aqueous [SnCl3(OH)2(H2O)]⁻, octahedral, singlet / B3LYP-D4/C-PCM with 12 explicit outer waters / average first-shell Sn–Cl distance: 2.484 Å / average Sn–O(hydroxide) bond length: 2.043 Å / average Sn–Ow bond distance: 2.215 Å / nHB donated to outer-shell waters: 4 / number of hydrogen bonds accepted from outer-sphere water molecules: 6